First-principles data

DFT-PBEsol run on BaSbP2 (C2/m) finished: atomic volume = 26.5 A^3/atom
M06-SX run on aluminium tetraoxycarbide (Cmc2₁), Re_Al defect (site 3 of 3), 1 out of 16 finished: computed widest gap in the density of states around E_F = 2.111 eV, computed energy of the lowest unoccupied state relative to the highest occupied state = 2.111 eV, total magnetic moment per cell = 2 μ_B, maximum spin magnetic moment on a single atom = 1.631 μ_B
TASK run on PdSnSe3 (C2/m), neutral Sn vacancy, 30-atom cell finished: maximum spin magnetic moment on a single atom = 0.462 μ_B
DFT-PBEsol run on LiBaBi(100) (P4/nmm), d_slab = 12.4 Å finished: ionization energy = 2.93 eV